Simulation summary

| compound | space group | case | method | remark | result | observed |
|---|---|---|---|---|---|---|
| wurtzite CdSe | P6₃mc | ε = +1% along [0001], all other strain components zero | GGA-PBE | - | total energy per atom referenced to zero strain 0.463 meV atom⁻¹; uniaxial tensile stress (negative in compression) 0.724 GPa | - |
| Co₂SrAs₂ | I4/mmm | - | GGA-PBE | - | orientationally averaged ρλ figure of merit 14.03 10⁻¹⁶ Ω m²; (ρλ)_ab 11.84 10⁻¹⁶ Ω m²; out-of-plane (c-axis) ρλ product 22.27 10⁻¹⁶ Ω m² | - |
| TaScO₄ | C2/c | - | PET-OMat-S (machine-learned potential) | - | mean atomic volume 11.3 Å3/atom | - |
| L11 NiCu | R-3m | - | WC | - | formation energy 0.02 eV per atom | - |
| Hg₃Fe₅Ge₂ | Cmcm | - | GGA-PBE | - | maximum site-projected spin moment 2.460 μ_B | - |
| Sb₂Se₈I | I422 | - | GGA-PBE | - | formation energy 0.05 eV per atom | - |
| AlIn₂As₃ | I-4m2 | ε_biax = -1.2% in the (110) plane | HSE06@PBE | - | calculated lowest direct bandgap 0.730 eV | - |
| ordered In₀.₆₂₅Ga₀.₃₇₅Se₀.₆₂₅S₀.₃₇₅ | Pm | ε_biax = +2% in the (001) plane | r²SCAN+D3(BJ) | - | largest Ga–ligand distance in the first coordination shell 2.629 Å; out-of-plane strain normal to (001) -1.424 % | - |
| SnSc2Te4 | R-3m | on the lattice of GeSc2Te4 | r²SCAN+rVV10 | - | calculated lowest direct bandgap 0.667 eV | - |
| ordered ZrS₀.₅SeTe₀.₅ | P3m1 | same cell size and shape as Mo₂SSe₂Te | PBE+D3(BJ) | doubtful | density of electronic states g(E) within roughly 0.4 eV on either side of the Fermi level 0.664 states/eV per atom | - |
| Ge9Si | I-4m2 | +3.6% shear strain between [001] and [100] | GGA-PBEsol | - | min. optical phonon freq. at Γ (imag. as negative) 60.70 cm-1 | - |
| rock-salt ZrN | Fm-3m | under biaxial strain of +3% in the (001) plane, other dimensions fixed | r2SCAN meta-GGA | without LO-TO splitting | ω_max(Γ) 476 cm-1 | - |
| V₂HgP₄O₁₄ | P-1 | ε_biax = -3% in the (010) plane | r²SCANh | - | maximum site-projected spin moment 1.845 μ_B | - |
| ZrNbN2 | P-6m2 | - | MACE-MPA-0 (machine-learned potential) | - | formation energy -1.41 eV per atom | - |
| Ti₃TaSi₄ | Pmmm | - | GGA-PBEsol | - | mean atomic volume 14.5 Å3/atom | - |
| NbYO₄ | I-4m2 | at 4 gigapascals | mBJ | - | calculated lowest direct bandgap 3.288 eV | NbYO4 (C2/c) at ambient pressure: optical gap 4.4 eV (luminescence excitation spectrum) |